Calculated properties

Compound	Symmetry	Case	Functional	Remark	Result
cyclo[C(CHCH2)CHCHCHCHCH]* on Ru(10-15)	-	-	rev-vdW-DF2	-	shortest bond from adsorbate C to surface Ru 2.10 Å; longest C-C bond length within the adsorbate 1.46 Å
acetic acid adsorbed on hydroxylated anatase TiO2(001), with 4.7 terminal OH per nm²	-	coverage 0.78 per nm², intact	r²SCAN+rVV10	the real surface's reconstruction is left out	net Bader charge on the adsorbate 0.02 e; vacuum level shift on adsorption -0.35 eV
amorphous indium zinc oxide with an atomic In:Zn ratio of 1:2	-	O atom (neighbours Zn at 1.95 Å (which has 4 O), Zn at 2.03 Å (5 O), In at 2.11 Å (4 O), In at 2.23 Å (6 O); 3.04 Å from the defect) at an O vacancy (charge +1; the missing O was bonded to 2 In and 2 Zn; nearest metals In at 2.0 Å, Zn at 2.3 Å, Zn at 2.5 Å, In at 2.7 Å and Zn at 3.2 Å)	HSE06 on r²SCAN geometries	not checked against measurements; a learned potential made the glass; it may ionize in a larger cell; this form is never the stable one in HSE06	isotropic ¹⁷O hyperfine coupling -54.7 MHz; principal ¹⁷O hyperfine value (smallest in size) -43.0 MHz; principal ¹⁷O hyperfine value (middle in size) -43.3 MHz; principal ¹⁷O hyperfine value (largest in size) -77.9 MHz
fcc Ir(110) slab with one F adsorbate atom per surface supercell	-	125 Å² surface cell	r²SCAN	not checked against measurements	fraction of reflected electrons that keep their in-plane wavevector 0.88; fraction of electrons reflected into another band 0.28
polar orthorhombic (Pca21) Hf0.5Zr0.5O2 with Fe on 18.8% of the cation sites and compensating vacancies on 4.69% of the O sites	-	stress-free, one quasi-random Hf13Zr13Fe6O61 cell	r²SCAN+rVV10	-	volume per cation site 32.90 Å³; mean polar displacement of the anions from their fluorite sites 0.248 Å; net spin moment of the cell (from a start with parallel spins) 30 μB
Al(CH3)3 adsorbed on Al/Co-terminated CoAl(110)	-	-	RPBE//rev-vdW-DF2	the same calculation in rev-vdW-DF2 missed its lab check; some starts fell apart, so it may be short-lived	adsorption energy (negative if bound) -0.18 eV; formation energy (against Al(s), CH4(g) and H2(g)) 1.93 eV
step in which surface-bound cyclopentadienyl reacts with one O adatom to leave the CCHCHCHCH ring and OH bound to Mo(321)	-	-	optB88-vdW//rev-vdW-DF2	not checked against measurements	reaction energy (each species adsorbed separately) 0.49 eV
bare α-Al2O3(0001)	-	F atom (in C2F3O2; bonded to C; one of 2 alike) of reacted CF3COOH (split into C2F3O2 (on Al) and H (on O)), coverage 0.73 per nm²	HSE06 ΔSCF on r²SCAN+rVV10 geometries	not checked against measurements; other products may be lower	core-level F 1s binding-energy shift (relative to F bonded to C in gaseous CF3COOH) -0.58 eV
tetragonal ordered Ge0.25Si0.75	P-4m2, #115	P-for-Ge substitution (P(Ge)), an ordered alloy	r²SCAN with HSE06 band edges	a further charge may be stable; this method missed its lab check	highest stable charge 1 e; lowest stable charge 0.00 e
isolated neutral Na–Cs atom pair	-	lowest electronic state found, head-on collision, by centre-of-mass energy	scalar-relativistic Hartree-Fock	not checked against measurements	distance of closest approach (at 1000 eV) 0.527 Å
hydrogenated amorphous silicon carbonitride (SiCN:H) with 21% H (modelled as Si46N32C26H28)	-	reaction Si-H + H2O → Si-OH + H2 of one molecule with one Si-H bond, at one 1.49 Å bond picked for a low transition state, with the attacked Si bonded to 1 H, 1 N and 2 C, and the leaving H to 1 Si	r²SCAN+rVV10	the glass is a bond-switching model; this glass's gap and easiest reactions may be those of defects	zero-point correction to the energy of the molecule beside the bond before it reacts (relative to the free gas and the empty glass) 0.09 eV; zero-point correction to the reaction energy (from the free gas and the empty glass, with the by-product removed to the gas) -0.15 eV
gaseous ScI2⁻	-	singlet, anion of: scandium diiodide	ωB97X-D3(BJ)	-	harmonic wavenumber (mode 1 of 4 in ascending order) 40 cm-1; harmonic wavenumber (mode 2 of 4 in ascending order) 40 cm-1; harmonic wavenumber (mode 3 of 4 in ascending order) 120 cm-1; harmonic wavenumber (mode 4 of 4 in ascending order) 296 cm-1
amorphous indium zinc oxide with an atomic In:Zn ratio of 1:1	-	O atom (bonded to 1 In and 3 Zn; 3.58 Å from the defect) at an O vacancy (charge +2; the missing O was bonded to 2 In and 2 Zn; nearest metals Zn at 2.3 Å, In at 2.5 Å, In at 2.7 Å, Zn at 3.1 Å and Zn at 3.2 Å)	HSE06 on r²SCAN geometries	such values missed their lab check; a learned potential made the glass	quadrupole coupling C_Q of ¹⁷O -1.65 MHz
β-N4Si3	P63/m, #176	Fe-for-Si substitution (Fe(Si)), charge +1, spin 5/2, about Cs symmetry, nucleus: Si with 4 N at 1.72 to 1.76 Å, 3.17 Å from the atom with the most spin	DD-PBE0 on HSE06 geometries	a state with opposed spins is lower; not HSE06's ground state; the isotropic part lacks core polarization	isotropic ²⁹Si hyperfine coupling a 4.30 MHz; axial ²⁹Si hyperfine coupling b (A∥ = a + 2b) -0.45 MHz
tBuNH2 adsorbed on bare NiAl(110)	-	coverage 1.08 per nm², intact	r²SCAN+rVV10	this method missed its lab check	adsorption energy (negative if bound) -1.22 eV
cubic Cu	Fm-3m, #225	brittle cleavage along a (111) sheet of Hf solutes occupying Cu lattice sites, 4.52 Hf per nm² or 1 per 4 primitive cells of the plane, neutral cell, cut between atomic planes 2.06 Å apart	r²SCAN	-	traction (at a rigid opening of 0.25 Å) 17.1 GPa; traction (at a rigid opening of 0.45 Å) 20.7 GPa; traction (at a rigid opening of 0.5 Å) 20.8 GPa; traction (at a rigid opening of 0.65 Å) 20.0 GPa; traction (at a rigid opening of 0.9 Å) 17.0 GPa; traction (at a rigid opening of 1.4 Å) 10.1 GPa
amorphous SiO2 with a surface OH concentration of 4.1 × 10¹⁴ cm⁻²	-	etch step (*O)Si(OH)3 + H2O(g) → *OH + Si(OH)4(g) (H2O breaking the last Si-O back bond, with a neighbouring group of the surface as the proton's relay; once the site has reacted with 2 H2O), at the Si that starts bonded to O at 1.62, O at 1.63, O at 1.63 and O at 1.63 Å, whose 1.63 Å bond breaks, 1.45 nm² cell	r²SCAN+rVV10	one patch of a glass that a learned potential made; one site of one small amorphous model; the surface is metastable, as it has a lower form	length of the new O-H bond in the product (shorter of two) 0.96 Å; length of the new O-H bond in the product (longer of two) 0.97 Å
Ge(100)-(2×1), with one H on each dimer atom	-	etch step (*Ge)2(*GeH)GeH + HF(g) → (*Ge)(*GeH)GeHF + *GeH (HF breaking the Ge-Ge back bond), 1.28 nm² cell	r²SCAN+rVV10	-	Ge-F distance at the transition state (a bond that the reaction forms) 2.06 Å; Ge-H distance at the transition state (a bond that the reaction forms) 1.87 Å; F-H distance at the transition state (a bond that the reaction breaks) 1.09 Å; Ge-Ge distance at the transition state (a bond that the reaction breaks) 3.16 Å; lower bound on the transition state's imaginary frequency 388 cm-1
wurtzite GaN	-	K interstitial defect (K(i)), in the lowest form on its migration path	PBEsol	not checked against measurements	relaxation volume (charge +1, Fermi level at the valence band top) 22.5 Å³; relaxation volume (charge +1, Fermi level at the conduction band bottom) 28.1 Å³
tetragonal HfO4Si	I41/amd, #141	As-for-Si substitution (As(Si))	r²SCAN with HSE06 band edges	this method missed its lab check on levels	zero phonon line (hole capture at charge -1) 4.07 eV; relaxation energy (hole capture at charge -1) 1.41 eV; mean phonon energy (hole capture at charge -1) 66 meV; lower bound on the Huang Rhys factor (hole capture at charge -1) 21.5; classical barrier to nonradiative capture (hole capture at charge -1) 1.25 eV; emission width at 300 K (hole capture at charge -1) 0.78 eV
amorphous HfO2 with 6.7×10¹⁴ OH/cm²	-	reaction O-H* + Hf(OtBu)4 → O-Hf(OtBu)3* + tBuOH (Hf(OtBu)4 = tetrakis(tert-butoxo)hafnium) at a full inhibitor layer of butylphosphonic acid (bound by BuPO3H2 + OH* → PC4H10O3* + H2O; 3.3 per nm²), less one molecule per cell,, 1.19 nm² cell, gas at 10 Pa	transition-state theory on rev-vdW-DF2//r²SCAN+rVV10	not checked against measurements; a surface atom is drawn up, over an unknown barrier; an unconfirmed saddle; one patch of a glass that a learned potential made; with estimated vibrations	log10 of the reverse rate constant in s⁻¹ (250 °C) 11.9; log10 of the reaction probability per collision (250 °C) -9.0
an intermediate of the gas-phase ligand exchange Rh(cod)Cp + AlCl3 → Rh(cod)Cl + AlCpCl2	-	singlet, with both the old and the new bonds; cod: 1,5-cyclooctadiene	PW6B95-D3(BJ)//ωB97X-D3(BJ)	not checked against measurements	enthalpy at 298 K relative to the separated reactants -51.8 kJ/mol
Ag adatom on freestanding 1H-MoS2 (monolayer, ε = 6% biaxial tension) with one S vacancy on each side, nearest to each other	-	at the transition state for passing through	r²SCAN+rVV10	-	distance from the sheet's mid-plane 0.00 Å; Bader charge of Ag -0.34 e; shortest Ag-Mo distance 2.55 Å; deformation energy of the sheet 0.86 eV
the reaction cyclo[CH(CH2CH3)CH2CH2CH2CH2]* → cyclo[C(CH2CH3)CH2CH2CH2CH2]* + H* on Rh(211)	-	-	rev-vdW-DF2	-	C-H distance in the transition state (breaking bond) 1.49 Å; magnitude of the transition state's imaginary frequency (rigid slab) 857 cm-1; net Bader charge on the adsorbate in the transition state 0.10 e; zero-point correction to the forward barrier -0.15 eV
dissociative electron attachment to gas-phase HCOF yielding H⁻ and FCO	-	-	r²SCAN-D4//ωB97X-D3(BJ)	not checked against measurements	thermochemical threshold energy at 0 K 3.44 eV
interstitial Bi in fluorinated silica glass (SiOF) containing 7% F	-	mean over cells' lowest sites	HSE06 on r²SCAN geometries	not checked against measurements; the glass is a bond-switching model	transition level above valence band (+3/+2) 0.78 eV; transition level above valence band (+2/+1) 2.44 eV; transition level above valence band (+1/0) 4.03 eV; transition level above valence band (0/-1) 6.66 eV
zincblende Si0.5Ge0.5	-	Zn interstitial defect (Zn(i)), an ordered alloy, in its lowest form at each charge	HSE06	not checked against measurements	isotropic principal value of the elastic dipole (positive if it expands the crystal) (charge 0) 7.4 eV
amorphous In-Ga-Zn oxide (In:Ga:Zn = 2:1:1)	-	O atom (bonded to 3 In and 1 Ga at 2.10 to 2.25 Å), defect-free, quenched sample 2	r²SCAN with semicore states	such values missed their lab check; a learned potential made the glass	quadrupole coupling C_Q of ¹⁷O 1.89 MHz
amorphous In-Ga-Zn oxide (In:Ga:Zn = 1:2:1)	-	Ga atom (neighbours O at 1.85, 1.92, 1.93 and 2.03 Å; H at 1.67 Å; nearest metal Zn at 2.84 Å; 1.67 Å from the defect) at interstitial H (charge -1; as H on metal; nearest metals Ga at 1.7 Å, Zn at 1.7 Å, Ga at 2.5 Å, Zn at 2.7 Å and Ga at 3.0 Å)	LAK on r²SCAN geometries	such values missed their lab check; a learned potential made the glass; usually not the lowest form at this charge; includes a lasting rearrangement of the glass	quadrupole coupling C_Q of ⁷¹Ga -9.6 MHz; field-gradient asymmetry η 0.13
gas-phase reaction Ru(C2H5)Cp(CO) + Si(OH)(CH3)(OSiH3)2 → RuH(OSi(CH3)(OSiH3)2)(C2H5)Cp(CO)	-	second reactant: a molecular model of a silanol beside a methyl; surface modeled: a low-k organosilicate	ωB97X-D3(BJ)	-	activation entropy at 298 K and 1 bar (from separated reactants, singlet path) -212.0 J/(mol K); zero-point contribution to the activation enthalpy (from separated reactants, singlet path) -1.0 kJ/mol
O-vacancy defect in a-In-Ga-Zn-O of metal composition In:Ga:Zn = 2:3:1 (atomic)	-	mean over O sites bonded to 1 In + 3 Ga	r²SCAN	a learned potential made the glass; not checked against measurements	energy relative to the average O site (charge +2) 0.08 eV
gas-phase dissociative ionization e⁻ + Si(NH2)(NMe2) → Si(NH2) + NMe2⁺ + 2 e⁻	-	-	PBE0-D3(BJ)//ωB97X-D3(BJ)	not checked against measurements; a ground state's spin is unsure; the ion is taken intact, though it has a lower isomer	thermochemical threshold energy at 0 K 12.27 eV